{"compound": "SrBi2O6", "space_group": "P-31m, #162", "system": "+3% [0001] uniaxial strain", "method": "HSE06@PBE", "theoretical minimum direct energy gap [eV]": 2.954}
{"compound": "CoCu2", "space_group": "I4/mmm, #139", "system": "(110) in-plane biaxial strain of -1%", "method": "vdW-DF-cx", "electronic density of states near the Fermi level (within about 0.2 eV) [states/eV per atom]": 0.854, "average Fermi velocity [10⁵ m/s]": 3.467, "near-E_F spin polarization [%]": -62.21, "maximum spin magnetic moment on a single atom [Bohr magnetons]": 1.515, "ΔE vs. the undeformed cell [meV per atom]": 1.245, "⟨σ_∥⟩ (tension positive) [GPa]": -1.625}
{"compound": "Ni2Cu3Al3", "space_group": "P4mm", "method": "DFT (PBE)", "remark": "doubtful: it includes the strain energy of another functional's geometry", "formation energy per atom [eV/atom]": -0.21}
{"compound": "CSn2N4", "space_group": "Pm, #6", "method": "PET-OMat-S (machine-learned potential)", "remark": "without LO-TO splitting", "top zone-centre optical mode [cm⁻¹]": 1264}
{"compound": "CuAu-I AlInAs2", "system": "+0.8% [110] uniaxial strain", "method": "PET-OMAD-S (machine-learned potential)", "ΔE vs. the undeformed cell [meV per atom]": 0.246, "stress along the uniaxial loading direction (positive for tension) [GPa]": 0.404}
{"compound": "Cd2SeS", "space_group": "Ima2, #46", "method": "Stillinger-Weber (force field)", "energy per atom referenced to the P-4m2 atomic arrangement [meV per atom]": 0.843}
{"compound": "Ni4GeSi3", "space_group": "R3, #146", "method": "vdW-DF-C09", "formation energy per atom [eV/atom]": -0.37}
{"compound": "hexagonal-diamond Ge", "space_group": "P63/mmc", "system": "at 1.5 GPa", "method": "PET-MAD-S 1.6 (machine-learned potential)", "enthalpy difference with respect to the cubic diamond structure [meV per atom]": 18.47}